WVS4 in Pmma, sheet, 1 layer | BEEF-vdW | cleaving energy 0.27 J/m2
TlCuS in P4/nmm, sheet, 2 layers | rVV10 | cleaving energy 0.52 J/m2
VTeI in P21/m, sheet, 2 layers | PET-OMat-S+D3(BJ) (machine-learned potential) | cleaving energy 0.43 J/m2
SrI2 in R-3m, sheet, 1 layer | rVV10 | cleaving energy 0.21 J/m2
Na$_{2}$H$_{6}$PtO$_{6}$ in #147, 2D sheet, layer count 1 | HSE06+D3 | cleaving energy 0.55 J/m2
ZrSSe in #10, 2D sheet, layer count 1 | r2SCAN+D3(BJ) | cleaving energy 0.34 J/m2
InGaSSe$_{2}$ in #160, 2D sheet, layer count 1 | vdW-DF2 | cleaving energy 0.25 J/m2
CoSbS$_{3}$ in #12, 2D sheet, layer count 1 | rev-vdW-DF2 | cleaving energy 0.36 J/m2
NbW$_{3}$S$_{8}$ in #6, 2D sheet, 2 monolayers | rVV10 | cleaving energy 0.51 J/m2
WMo$_{2}$S$_{4}$Te$_{2}$ in #8, 2D sheet, layer count 1 | rVV10 | cleaving energy 0.47 J/m2
MnCo$_{2}$Se$_{6}$ in #12, 2D sheet, 2 monolayers | LDA | cleaving energy 0.45 J/m2
PoSbBr in P3m1, sheet, 2 layers | r2SCAN+D3(BJ) | cleaving energy 0.51 J/m2
AsSe$_{2}$ in #12, 2D sheet, 5 monolayers | rVV10 | cleaving energy 0.43 J/m2
Hf$_{4}$TiSSe$_{9}$ in #8, 2D sheet, layer count 1 | HSE06+D3 | cleaving energy 0.25 J/m2
TiSnS$_{3}$Se in #6, 2D sheet, layer count 1 | rVV10 | cleaving energy 0.37 J/m2
NiSe in #166, 2D sheet, 2 monolayers | LDA | cleaving energy 0.48 J/m2